DFT results

Zr2Al5Si (space group P21/m) / r2SCAN / calculated band gap: 0.00 eV
KMg₃GeAs (space group P4/nmm) / HSE06 / calculated band gap: 1.18 eV
CaTi₃N₄ (calcium titanium nitride) (space group R-3m) / r2SCAN / calculated band gap: 0.00 eV
Ti2NbO3 (space group P-62m) / r2SCAN+U / calculated band gap: 0.00 eV
Ba₃NbO₆ (barium niobium oxide) (space group P1) / HSE06 / calculated band gap: 2.39 eV
TiSnO4 (space group I41md) / TASK / calculated band gap: 2.66 eV
CsK₂P (cesium potassium phosphide) (space group P6₃mc) / HSE06 / calculated band gap: 0.75 eV
Mg₃Cd₅Se₁₆ (magnesium cadmium selenide) (space group R-3) / r2SCAN+rVV10 / calculated band gap: 1.34 eV
LiBaMgGaGeN₄ (space group P2/m) / HSE06 / calculated band gap: 2.48 eV
InAlSe₃ (indium aluminum selenide) (space group Cm) / DD-r2SCANH with spin-orbit coupling / calculated band gap: 2.14 eV
RaPrCuS₃ (radium praseodymium copper sulfide) (space group Pnma) / r2SCAN+rVV10 (remark: 4f levels left out) / calculated band gap: 1.10 eV
CoAl(BO3)2 (space group P21/c), no spin / r2SCAN / calculated band gap: 1.49 eV